First-principles data

- BaGe6N8(3 0 1) surface (space group No. 44): DFT-r2SCAN surface energy 1.5 J/m²